Computed values

At the r2SCAN+U level, the (001) face of monoclinic Y3VO5(OH)3 [P2_1/m, No. 11] (terminated by 2 O, with 3 H beneath) shows a surface energy per unit area of 0.83 J/m². At the DFT-r2SCAN level, the (001) face of tetragonal BaScCo4P4 [P4/mmm, No. 123] (terminated by a half-occupied layer of Ba, with P beneath) shows a surface energy per unit area of 0.81 J/m². According to DFT-r2SCAN, the (011) face of perovskite BiRhO3 (terminated by a half-occupied layer of Rh, with O and Bi beneath) has a surface energy per unit area of 0.88 J/m². According to r2SCAN+rVV10, the (001) face of orthorhombic CdTlSb [Pnma, No. 62] (Tl-terminated, with CdSb beneath) has a surface energy per unit area of 0.52 J/m².